ordered Ba2Sn0.5Ge0.5O4 in Pm, #6 by rigid-ion Morse (force field) -> mean atomic volume 19.1 Å3/atom
alpha2-AlTi3, Hg-for-Al substitution, 1 in 12 by r2SCAN -> unit-cell edge length a 5.759 angstrom, cell length c 4.641 angstrom, average of the 12 shortest interatomic distances from the doping site 2.903 angstrom, relative change in volume per atom 0.547 %
W2Mo5CrN8 in P3m1 by r2SCAN -> density of states N(E) averaged over approximately EF ± 0.4 eV 0.449 states/eV per atom
InNOZn in Pmc2_1, #26, (010) surface plane, 17.4 Å film by PET-OMat-S (machine-learned potential) -> surface formation energy 1.43 J/m2
Al4NP3 in Cm, Ge substituting for Al (site 3 of 4), 1 in 16 by r2SCAN+SOC (remark: doubtful: it includes the strain energy of another functional's geometry) -> substitution energy 2.52 eV
GaS (gallium sulfide) in R-3m, #166, Ir-for-Ga substitution, 1 in 14 by TPSS -> total magnetic moment per cell 2 μB, maximum atom-resolved spin moment 1.006 μB
ordered Mg0.5Hg0.5S in Pmn2_1, #31 by WC -> electron band mass 0.17 m_0
C2SeSnTi4 in P-6m2, #187, (11-20) surface plane, 8.0 Å film by LDA (remark: doubtful: it includes the strain energy of another functional's geometry) -> surface formation energy 2.33 J/m2